According to PBE0-D3(BJ)//ωB97X-D3(BJ), the gas-phase dissociative electron attachment e⁻ + GeMe3(iPr) → GeMe2(iPr)⁻ + CH3 (remark: not checked against measurements) has a thermochemical threshold energy at 0 K of 2.14 eV.
According to harmonic transition-state theory on rev-vdW-DF2, the bond scission of adsorbed CH$_3$CH that gives CH$_2$CH* and H* on molybdenum (321) (remark: this method missed its lab check on barriers) has a log10 of the forward rate constant in s⁻¹ (200 °C) of 11.8, a log10 of the forward rate constant in s⁻¹ (300 °C) of 12.0, a log10 of the forward rate constant in s⁻¹ (400 °C) of 12.2 and a log10 of the backward rate constant in s⁻¹ (300 °C, per site at unit coverages) of 4.0.
According to r2SCAN+rVV10, the reaction Si-Si + HF → Si-F + H-Si of one molecule with one Si-Si bond in hydrogenated amorphous silicon carbide (a-SiC:H, 42 at.% H, Si$_{40}$C$_{44}$H$_{60}$ cell) (at one 2.48 Å bond picked as typical, with the attacked Si bonded to 3 C and 1 Si, and the leaving Si to 3 C and 1 Si at angles of 99°, 107° and 110° to the bond) (remark: this method missed its lab check on reaction energies; the glass is a bond-switching model) has a reaction energy (from the free gas and the empty glass, negative if favourable) of 0.05 eV.
According to HSE06, Al on C's site next to B on C's site in C (Fd-3m) (in its lowest form at each charge) has a change in formation energy at a hydrostatic volume change of -1.5% (charge -1, Fermi level at the valence band top) of 506 meV, a change in formation energy at a hydrostatic volume change of +1.5% (charge -1, Fermi level at the valence band top) of -499 meV, a change in formation energy at -2% biaxial strain in the (001) plane in the most favourable orientation (charge -1, Fermi level at the valence band top) of 1018 meV, a change in formation energy at +2% biaxial strain in the (001) plane in the most favourable orientation (charge -1, Fermi level at the valence band top) of -1444 meV, a change in formation energy at -1% strain under uniaxial stress along [110] in the most favourable orientation (charge -1, Fermi level at the valence band top) of 192 meV and a change in formation energy at +1% strain under uniaxial stress along [110] in the most favourable orientation (charge -1, Fermi level at the valence band top) of -396 meV.
According to r2SCAN, an O atom (bonded to 1 In and 3 Zn; 3.35 Å from the defect) at an O vacancy holding one H (charge +1; as H on metal; the missing O was bonded to 2 In and 2 Zn; nearest metals Zn at 1.9 Å, In at 2.1 Å, In at 2.9 Å, Zn at 3.1 Å and Ga at 3.1 Å) in amorphous InGaZnO_x (In/Ga/Zn molar ratio 3/1/2) (remark: such values missed their lab check; a learned potential made the glass; the sign means little, as η is near 1) has a quadrupole coupling C_Q of ¹⁷O of -2.72 MHz and a field-gradient asymmetry η of 0.98.
At the r2SCAN+rVV10 level, 1,2,4-triazole adsorbed on TiN(111), with a full layer of O in the places of the next N (coverage 1.08 per nm², intact) (remark: an idealized termination; a bond of the surface opens) shows a net Bader charge on the adsorbate of 0.13 e and a work function change on adsorption of -2.40 eV.
At the r2SCAN+rVV10 level, SnEt4 adsorbed on α-cristobalite SiO2(101) with 4.9 single silanols per nm² (coverage 0.61 per nm², intact) shows a deformation energy of the surface of 0.07 eV, a deformation energy of the adsorbate of 0.05 eV, an interaction energy of the deformed adsorbate and surface of -0.82 eV and a nonlocal dispersion term of the adsorption energy of -0.46 eV.
At the PBEsol level, wurtzite GaN with La on 16.7% of the cation sites (stress-free, one quasi-random Ga40La8N48 cell) (remark: not checked against measurements) shows an electromechanical coupling kt² of 2.5 %.
According to r2SCAN+rVV10, tetragonal (P42/nmc) ZrO2 with Ni on 9.38% of the cation sites and compensating vacancies on 4.69% of the O sites (stress-free, one quasi-random Zr29Ni3O61 cell) (remark: this method missed its lab check) has an energy relative to the polar Pca21 phase of -38.2 meV per formula unit.
At the rev-vdW-DF2 level, the reaction SiHCH3* → CH3* + SiH* on Cu(111) (remark: this method missed its lab check) shows an activation barrier from the adsorbed reactant of 1.20 eV.
According to r2SCAN on r2SCAN+rVV10 geometries, a free-standing slab model of the anatase (I41/amd) TiO$_2$ (101) surface containing 4 cation layers (2×1 cell, with 1 H2O taken up on each face per 39 Å² cell) (remark: not checked against measurements; these methods wrongly put other TiO2 phases below rutile) has an energy relative to the bulk rutile (P42/mnm) phase and free H2O at 0 K of 45.4 meV per cation and an energy of the crystal that it was cut from relative to the bulk rutile (P42/mnm) phase of -42.5 meV per cation.
According to HSE06 + transition-state theory with a kT/h prefactor, Si• with Ge, O and Si back bonds near the interface of HfO$_2$/SiO$_2$ on Si$_{0.5}$Ge$_{0.5}$(001) coherently strained to Si (0.4 Å into the Si0.5Ge0.5 from interface 4, the lower (001) face of Si0.5Ge0.5 against SiO2, total charge +1, reaction: Si-H + H in a bond of the channel → bare Si + H2) (remark: one path at one site in one model; this method missed its lab check) has a log10 of the zero-point-corrected forward rate per second (at 125 °C) of -1.5, a log10 of the zero-point-corrected forward rate per second (at 400 °C) of 4.6, a log10 of the zero-point-corrected reverse rate per second (at 125 °C) of 2.3 and a log10 of the zero-point-corrected reverse rate per second (at 400 °C) of 6.8.
According to r2SCAN on HSE06 geometries, a silicon self-interstitial (Si$_{i}$) in Si (elemental silicon) (charge +1, spin 1/2, about C3v symmetry, nucleus: Si with 4 Si at 2.35 to 2.37 Å, 4.49 Å from the atom with the most spin, mean of 3 alike) (remark: this charge is never the stable one; the isotropic part lacks core polarization) has an isotropic ²⁹Si hyperfine coupling a of -61.3 MHz and an axial ²⁹Si hyperfine coupling b (A∥ = a + 2b) of -2.29 MHz.
At the r2SCAN-D4//ωB97X-D3(BJ) level, dissociative electron ionisation of an isolated CF$_2$BrI molecule giving neutral CFBrI, F⁺ and 2 outgoing electrons shows a thermochemical threshold energy at 0 K of 22.17 eV.
According to HSE06, a Si dangling bond (backed by two Si and one O) with As in place of the Si near the interface of HfO2/SiO2 on Si(001) (0.6 Å into the Si from interface 1, the upper (001) face of Si against SiO2) (remark: one site in one model) has a net spin moment (charge state 0) of 0.00 μB, a length of the As atom's shortest bond, to O (charge state 0) of 1.828 Å and an intrinsic atomic orbital (IAO) charge of the As atom (charge state 0) of 0.37 e.
At the PBEsol ΔSCF on r2SCAN geometries level, a vacant zirconium site (Vac$_{Zr}$) in baddeleyite (zirconium oxide) (charge -4, atom: Zr with 7 O at 1.95 to 2.41 Å, 3.2 Å from the defect) (remark: such values missed their lab check, which had only other elements) shows a core-level Zr 3d binding-energy shift (relative to the perfect crystal) of -0.99 eV.
At the HSE06 level, oxygen vacancy (V_O) close to the interface between amorphous HfO$_2$ and amorphous InGaZnO$_4$ (6.5 Å into the amorphous InGaZnO4 from interface 2, at a site bonded to 1 Ga + 1 In + 1 Zn) (remark: one site in one model) shows a net spin moment (charge state 0) of 0.00 μB and a shortest distance across the vacancy, Ga-In (charge state 0) of 2.96 Å.
At the DD-PBE0 level, interstitial O in amorphous In-Ga-Zn oxide (In:Ga:Zn = 2:3:1) (at a site where it rests at charge 0 as a peroxide ion, with O bonded to Ga at 1.93 Å, In at 2.18 Å, In at 2.41 Å, and O bonded to Ga at 2.04 Å, Ga at 2.25 Å, Fermi level at the conduction band minimum, against ½O2) (remark: a learned potential made the glass; not checked against measurements, and a related check on crystals missed; one site in one model) shows a formation energy (charge 0) of 1.07 eV and a formation energy (charge -2) of -2.17 eV.
According to r2SCAN, an In atom (neighbours O at 2.01, 2.10, 2.21, 2.23 and 2.28 Å; nearest metal Zn at 3.01 Å; 2.24 Å from the defect) at an O vacancy (charge +1; the missing O was bonded to 1 In, 1 Ga and 2 Zn; nearest metals Zn at 1.9 Å, Zn at 1.9 Å, In at 2.2 Å, Ga at 2.9 Å and Ga at 3.6 Å) in amorphous InGaZnO_x (In/Ga/Zn molar ratio 1/1/2) (remark: not checked against measurements; a learned potential made the glass; it may ionize in a larger cell; this method's Ga and In couplings were 30 to 70% too small in two measured radicals; the isotropic part lacks core polarization; this form is never the stable one in HSE06) has an isotropic ¹¹⁵In hyperfine coupling of 185 MHz, a principal ¹¹⁵In hyperfine value (smallest in size) of 165 MHz, a principal ¹¹⁵In hyperfine value (middle in size) of 171 MHz and a principal ¹¹⁵In hyperfine value (largest in size) of 218 MHz.
According to r2SCAN-D4//PBE0-D3(BJ), the gas-phase reaction Al(dmap)Cl2 → Al(CH3N(CH2)CH3)Cl2 + CH3CHO (dmap: 1-dimethylamino-2-propoxide) (remark: the same calculation in ωB97M-V missed its lab check on main-group barriers; the saddle lies below the separated products) has an activation enthalpy at 298 K (one step) of 244.0 kJ/mol.
At the ωB97M-V/SMD//B3LYP-D4 level, the first TS of Ga-O cleavage (Ga$_2$O$_3$ cluster model Ga(OH)F(H$_2$O)-OGa(OH)$_2$(H$_2$O), etchant HF with H$_3$O⁺, aqueous) (3 further explicit waters, etchant at 1 mol/L, its parts already together, a path on which the metal first binds the new group; at this point: Ga-F forms) shows a Ga-O Wiberg bond order (bond to the leaving group) of 0.47, an intrinsic atomic orbital charge on the central Ga of 1.41 e, an intrinsic atomic orbital charge on the leaving O of -0.81 e and a Ga-F Wiberg bond order (forming bond) of 0.09.
According to B2GP-PLYP-D3(BJ)//ωB97X-D3(BJ), gaseous GaCl2(AsH3) (name: (arsine)dichlorogallium) (remark: not checked against measurements) has a vertical ionization energy of 7.97 eV, an adiabatic ionization energy of 6.70 eV, a vertical electron affinity of 1.75 eV, an adiabatic electron affinity of 2.81 eV and an anion vertical detachment energy of 3.65 eV.
At the HSE06 on r2SCAN geometries level, Si (Fd-3m) with Al on 1.56% of the Si sites (7.7×10²⁰ cm⁻³) (periodic array of neutral dopants, at the undoped r2SCAN lattice, no spin-orbit coupling) (remark: this method missed its lab check) shows an optical effective mass of the holes of 0.375 m_e and a unscreened plasma energy of 1.69 eV.
According to detailed balance with unit sticking on RPBE//rev-vdW-DF2, the CH$_3$CHCH$_2$ adsorbate on Ru(10$\bar{1}$5) (remark: the same calculation in rev-vdW-DF2 missed its lab check on binding energies) has a log10 of the desorption rate constant in s⁻¹ (200 °C) of 7.3, a log10 of the desorption rate constant in s⁻¹ (300 °C) of 8.9 and a log10 of the desorption rate constant in s⁻¹ (400 °C) of 10.0.
At the LAK on r2SCAN geometries level, an O atom (bonded to 1 In, 2 Ga and 1 Zn; 2.90 Å from the defect) at an O vacancy holding one H (charge +1; as H on metal; the missing O was bonded to 2 Ga and 1 Zn; nearest metals Ga at 1.8 Å, Zn at 1.8 Å, Ga at 2.9 Å, Zn at 3.8 Å and Ga at 3.9 Å) in am-InGaZnO$_4$ (remark: such values missed their lab check; a learned potential made the glass) shows a quadrupole coupling C_Q of ¹⁷O of 3.10 MHz.
According to r2SCAN+rVV10 on rescaled r2SCAN geometries, interstitial Cl in NiSi (Pnma) (Cl takes a site of Si and pushes that atom out, under 1 bar each of HCl and H2, if no compound forms) (remark: not checked against measurements; the small cell strains the interstitial, raising its energy) has a log10 of the solubility in Cl atoms per host atom (100 °C) of -79.8, a log10 of the solubility in Cl atoms per host atom (400 °C) of -46.4 and a log10 of the solubility in Cl atoms per host atom (800 °C) of -30.8.
According to ωB97M-V//PBE0-D3(BJ), the gas-phase reaction ZnCl(NEtMe) → ZnCl + NEtMe (remark: not checked against measurements) has a bond dissociation enthalpy at 298 K of 281.4 kJ/mol, a Gibbs energy of reaction at 298 K and 1 bar of 232 kJ/mol, a Gibbs energy of reaction at 500 K and 1 bar of 197 kJ/mol and a Gibbs energy of reaction at 700 K and 1 bar of 162 kJ/mol.
According to PBEsol, wurtzite-type ZnO with sodium substituted on 8.33% and indium on 8.33% of the cation sites (stress-free, one quasi-random Zn40Na4In4O48 cell) (remark: not checked against measurements; the gap is narrow, which makes responses unsure) has a static permittivity perpendicular to c (at fixed strain) of 10.66 and a static permittivity along c (at fixed strain) of 11.65.
According to ωB97M-V//ωB97X-D3(BJ), the gas-phase silylation Ti(N(CH3)2)3Cp + Si2H6 → Ti(N(CH3)2)2(SiH3)Cp + SiH3N(CH3)2 (remark: not checked against measurements) has an activation enthalpy at 298 K (from separated reactants, singlet path) of 114.7 kJ/mol.
According to B3LYP-D4/C-PCM, the wet-etch reaction in which aqueous F⁻ breaks the Si-Si bond of silicon modeled as a Si(OH)$_2$F-SiH$_3$ cluster (3 further explicit waters, etchant at 1 mol/L, associative path) (remark: this method missed its lab check) has a Gibbs energy rise at 25 °C (between the two points that set ωB97M-V's barrier) of 63.0 kJ/mol.
According to r2SCAN+rVV10, scandium-doped HfO$_2$ in the polar Pca2_1 phase, Sc on 6.25% of cation sites with compensating V_O on 1.56% of O sites ((001) film at -2% biaxial strain, one quasi-random Hf30Sc2O63 cell, single domain, axis 1 the long one and 3 along the polarization as counted from fluorite) (remark: not checked against measurements) has an elastic constant C11 of 462 GPa, an elastic constant C22 of 417 GPa, an elastic constant C33 of 439 GPa, an elastic constant C23 of 155 GPa, an elastic constant C13 of 145 GPa and an elastic constant C12 of 205 GPa.
At the PBE0-D3(BJ)//ωB97X-D3(BJ) level, the gas-phase dissociative electron attachment e⁻ + IrH2F2 → IrHF2⁻ + H (remark: not checked against measurements) shows a thermochemical threshold energy at 0 K of 0.19 eV.